First-principles data

Compound  Symmetry  Theory  Result
CoAl$_2$CrO$_6$  R3, #146  PBE  maximum atomic magnetic moment μ$_{max}$ 2.32 μ_B; saturation magnetization 0.39 T; E(lowest non-FM order) − E(FM) 2.6 meV per magnetic atom
chromous chloride (CrCl$_2$)  Pnnm, #58  r2SCAN  magnetization M 0.00 μB/atom
CaPdCd2  Cmcm  r2SCAN  magnetization M 0.00 μB/atom
KCuCoS$_3$  Cmcm, #63  PBE  density 3.69 g cm⁻³; energy relative to competing phases 153 meV atom⁻¹; cohesive energy E$_c$ 3.55 eV per atom; DOS(E$_F$) 0.66 per eV per atom